- Cu₃N (copper nitride) [Pm3̄m], temperature: 300, doping: 20: r2SCAN meta-GGA electron m*_cond at n = 10²⁰ cm⁻³ and 300 K 0.23 mₑ, complexity factor Nv*K* at an electron doping level of 10²⁰ cm⁻³ and T = 300 K 6.0, doping-optimised n-type power factor along the most favourable axis at 300 K for a 10 fs scattering time 12.3 μW/(cm K²), conductivity effective mass at a hole concentration of 10²⁰ cm⁻³ and 300 K 0.70 mₑ, p-type Nv*K* at 300 K and a carrier density of 10²⁰ cm⁻³ 4.5, maximum p-type power factor along the best axis at 300 K (τ = 10 fs) 15.1 μW/(cm K²)
- pyrite-type nickel diphosphide, temperature: 300, doping: 20: r2SCAN with spin-orbit coupling electron m*_cond at n = 10²⁰ cm⁻³ and 300 K 0.94 mₑ, conductivity effective mass at a hole concentration of 10²⁰ cm⁻³ and 300 K 0.23 mₑ, peak thermoelectric power factor (PF) for holes at 300 K with a constant relaxation time of 10 fs 17.8 μW/(cm K²), maximum p-type power factor along the best axis at 300 K (τ = 10 fs) 17.8 μW/(cm K²)